Computed values

At the PBEsol on HSE06 bands + SOC level, SrCaTi2N4 in P4mm shows an isotropic average of the electron mobility at room temperature of 132.6 cm²/(V s), a 300 K electron mobility parallel to the basal plane of 198.9 cm²/(V s), a c-axis electron mobility at room temperature of 0.038 cm²/(V s), a direction-averaged hole drift mobility at room temperature of 85.50 cm²/(V s), an in-plane (ab) hole mobility at room temperature of 113.0 cm²/(V s) and a μ_h,c (300 K) of 30.48 cm²/(V s). At the PBEsol on HSE06 bands + SOC level, BeZnTe2 in P-4m2 (+1.5% axial strain in the [001] direction) shows an isotropic average of the electron mobility at room temperature of 252.9 cm²/(V s), an electron mobility parallel to the applied stress at room temperature of 328.2 cm²/(V s), a μ_n (⊥ stress, avg., 300 K) of 215.3 cm²/(V s), a direction-averaged hole drift mobility at room temperature of 273.0 cm²/(V s), a μ_p (∥ stress, 300 K) of 223.8 cm²/(V s) and a μ_p (⊥ stress, avg., 300 K) of 297.6 cm²/(V s). At the PBEsol on HSE06 bands + SOC level, GeSi5 in P3m1 (-0.75% biaxial strain in the (0001) plane) (remark: doubtful) shows an isotropic average of the electron mobility at room temperature of 1335 cm²/(V s), a directionally averaged electron mobility in the plane of the applied strain at room temperature of 1279 cm²/(V s) and a 300 K electron mobility, perpendicular to the plane of strain of 1445 cm²/(V s). At the PBEsol on HSE06 bands + SOC level, Sc2InGaN4 in P3m1 shows an isotropic average of the electron mobility at room temperature of 436.0 cm²/(V s), a 300 K electron mobility parallel to the basal plane of 535.9 cm²/(V s), a c-axis electron mobility at room temperature of 236.1 cm²/(V s), an electron mobility parallel to the applied stress at room temperature of 236.1 cm²/(V s), a μ_n (⊥ stress, avg., 300 K) of 535.9 cm²/(V s) and a direction-averaged hole drift mobility at room temperature of 20.41 cm²/(V s). At the PBEsol on HSE06 bands + SOC level, CdI2-type hafnium disulphide (+0.75% axial strain in the [11-20] direction) shows an isotropic average of the electron mobility at room temperature of 27.28 cm²/(V s), an electron mobility parallel to the applied stress at room temperature of 30.04 cm²/(V s), a μ_n (⊥ stress, avg., 300 K) of 25.90 cm²/(V s), a direction-averaged hole drift mobility at room temperature of 21.72 cm²/(V s), a μ_p (∥ stress, 300 K) of 9.181 cm²/(V s) and a μ_p (⊥ stress, avg., 300 K) of 27.99 cm²/(V s). At the PBEsol on HSE06 bands + SOC level, Cd2SrAs2 in P-3m1 shows an isotropic average of the electron mobility at room temperature of 1929 cm²/(V s), a 300 K electron mobility parallel to the basal plane of 2210 cm²/(V s), a c-axis electron mobility at room temperature of 1366 cm²/(V s), a direction-averaged hole drift mobility at room temperature of 195.5 cm²/(V s), an in-plane (ab) hole mobility at room temperature of 234.2 cm²/(V s) and a μ_h,c (300 K) of 118.2 cm²/(V s). According to PBEsol on HSE06 bands + SOC, zinc silicon nitride in R3m has an isotropic average of the electron mobility at room temperature of 790.4 cm²/(V s), a 300 K electron mobility parallel to the basal plane of 930.8 cm²/(V s), a c-axis electron mobility at room temperature of 509.7 cm²/(V s), a direction-averaged hole drift mobility at room temperature of 49.57 cm²/(V s), an in-plane (ab) hole mobility at room temperature of 68.76 cm²/(V s) and a μ_h,c (300 K) of 11.19 cm²/(V s). According to PBEsol on HSE06 bands + SOC, NaInS2 in P-3m1 has an isotropic average of the electron mobility at room temperature of 108.4 cm²/(V s), a 300 K electron mobility parallel to the basal plane of 120.0 cm²/(V s) and a c-axis electron mobility at room temperature of 85.33 cm²/(V s). According to PBEsol on HSE06 bands + SOC, ScAl3N4 in Pm has an isotropic average of the electron mobility at room temperature of 409.5 cm²/(V s), a directionally averaged electron mobility in the plane of the applied strain at room temperature of 502.8 cm²/(V s) and a 300 K electron mobility, perpendicular to the plane of strain of 222.9 cm²/(V s). According to PBEsol on HSE06 bands + SOC, B1 calcium selenide (+1% axial strain in the [111] direction) has an isotropic average of the electron mobility at room temperature of 68.18 cm²/(V s), an electron mobility parallel to the applied stress at room temperature of 68.54 cm²/(V s), a μ_n (⊥ stress, avg., 300 K) of 68.00 cm²/(V s), a direction-averaged hole drift mobility at room temperature of 40.24 cm²/(V s), a μ_p (∥ stress, 300 K) of 32.40 cm²/(V s) and a μ_p (⊥ stress, avg., 300 K) of 44.16 cm²/(V s). According to PBEsol on HSE06 bands + SOC, MgZnSe2 in P-4m2 (at p = 1 GPa) has an isotropic average of the electron mobility at room temperature of 458.9 cm²/(V s), a 300 K electron mobility parallel to the basal plane of 461.1 cm²/(V s), a c-axis electron mobility at room temperature of 454.4 cm²/(V s), a direction-averaged hole drift mobility at room temperature of 32.77 cm²/(V s), an in-plane (ab) hole mobility at room temperature of 33.46 cm²/(V s) and a μ_h,c (300 K) of 31.40 cm²/(V s). At the PBEsol on HSE06 bands + SOC level, BaSrTe2 in P4/mmm shows an isotropic average of the electron mobility at room temperature of 52.40 cm²/(V s), a 300 K electron mobility parallel to the basal plane of 54.79 cm²/(V s), a c-axis electron mobility at room temperature of 47.62 cm²/(V s), an electron mobility parallel to the applied stress at room temperature of 47.62 cm²/(V s) and a μ_n (⊥ stress, avg., 300 K) of 54.79 cm²/(V s). At the PBEsol on HSE06 bands + SOC level, Li5PS in P4/mmm shows an isotropic average of the electron mobility at room temperature of 73.77 cm²/(V s), a 300 K electron mobility parallel to the basal plane of 73.23 cm²/(V s), a c-axis electron mobility at room temperature of 74.84 cm²/(V s), a direction-averaged hole drift mobility at room temperature of 36.10 cm²/(V s), an in-plane (ab) hole mobility at room temperature of 52.47 cm²/(V s) and a μ_h,c (300 K) of 3.354 cm²/(V s). At the PBEsol on HSE06 bands + SOC level, wurtzite BAs in P63mc (-4.5% uniaxial strain along [0001]) shows an isotropic average of the electron mobility at room temperature of 645.7 cm²/(V s), an electron mobility parallel to the applied stress at room temperature of 218.9 cm²/(V s) and a μ_n (⊥ stress, avg., 300 K) of 859.1 cm²/(V s). According to PBEsol on HSE06 bands + SOC, Rb2Li2SeTe in P4mm has an isotropic average of the electron mobility at room temperature of 83.59 cm²/(V s), a 300 K electron mobility parallel to the basal plane of 82.26 cm²/(V s) and a c-axis electron mobility at room temperature of 86.25 cm²/(V s). According to PBEsol on HSE06 bands + SOC, zinc blende SiGe has an isotropic average of the electron mobility at room temperature of 935.7 cm²/(V s) and a direction-averaged hole drift mobility at room temperature of 1419 cm²/(V s). According to PBEsol on HSE06 bands + SOC, GaAl2NP2 in Cm has an isotropic average of the electron mobility at room temperature of 379.5 cm²/(V s) and a direction-averaged hole drift mobility at room temperature of 178.0 cm²/(V s). According to PBEsol on HSE06 bands + SOC, Sb2S2Se in R3m has an isotropic average of the electron mobility at room temperature of 290.3 cm²/(V s), a 300 K electron mobility parallel to the basal plane of 348.5 cm²/(V s), a c-axis electron mobility at room temperature of 174.0 cm²/(V s), a direction-averaged hole drift mobility at room temperature of 129.7 cm²/(V s), an in-plane (ab) hole mobility at room temperature of 132.4 cm²/(V s) and a μ_h,c (300 K) of 124.4 cm²/(V s). According to PBEsol on HSE06 bands + SOC, GaAlB2N4 in Pm ((010) biaxial strain, ε = -1.5%) has an isotropic average of the electron mobility at room temperature of 173.5 cm²/(V s), a directionally averaged electron mobility in the plane of the applied strain at room temperature of 121.7 cm²/(V s), a 300 K electron mobility, perpendicular to the plane of strain of 277.1 cm²/(V s), a direction-averaged hole drift mobility at room temperature of 95.97 cm²/(V s), a 300 K average hole mobility in the plane of the applied strain of 40.61 cm²/(V s) and an out-of-plane hole mobility at room temperature (normal to the strain plane) of 206.7 cm²/(V s). At the PBEsol on HSE06 bands + SOC level, half-Heusler NbIrGe (-3% axial strain in the [111] direction) shows an isotropic average of the electron mobility at room temperature of 745.2 cm²/(V s), an electron mobility parallel to the applied stress at room temperature of 715.1 cm²/(V s), a μ_n (⊥ stress, avg., 300 K) of 760.2 cm²/(V s), a direction-averaged hole drift mobility at room temperature of 149.3 cm²/(V s), a μ_p (∥ stress, 300 K) of 134.7 cm²/(V s) and a μ_p (⊥ stress, avg., 300 K) of 156.6 cm²/(V s). At the PBEsol on HSE06 bands + SOC level, ZnAl2GeN4 in I-42m shows an isotropic average of the electron mobility at room temperature of 904.8 cm²/(V s), a 300 K electron mobility parallel to the basal plane of 967.6 cm²/(V s), a c-axis electron mobility at room temperature of 779.2 cm²/(V s), a direction-averaged hole drift mobility at room temperature of 46.30 cm²/(V s), an in-plane (ab) hole mobility at room temperature of 49.53 cm²/(V s) and a μ_h,c (300 K) of 39.82 cm²/(V s). According to PBEsol on HSE06 bands + SOC, AlBP2 in P3m1 (-1% axial strain in the [11-20] direction) has an isotropic average of the electron mobility at room temperature of 774.1 cm²/(V s), an electron mobility parallel to the applied stress at room temperature of 561.6 cm²/(V s), a direction-averaged hole drift mobility at room temperature of 425.7 cm²/(V s), a μ_p (∥ stress, 300 K) of 822.0 cm²/(V s) and a μ_p (⊥ stress, avg., 300 K) of 227.6 cm²/(V s). At the PBEsol on HSE06 bands + SOC level, RbNaPH in P3m1 shows an isotropic average of the electron mobility at room temperature of 70.34 cm²/(V s), a 300 K electron mobility parallel to the basal plane of 86.06 cm²/(V s) and a c-axis electron mobility at room temperature of 38.91 cm²/(V s). At the PBEsol on HSE06 bands + SOC level, beryllia in P42/mnm (-1% axial strain in the [001] direction) shows an isotropic average of the electron mobility at room temperature of 433.5 cm²/(V s), an electron mobility parallel to the applied stress at room temperature of 479.4 cm²/(V s) and a μ_n (⊥ stress, avg., 300 K) of 410.5 cm²/(V s).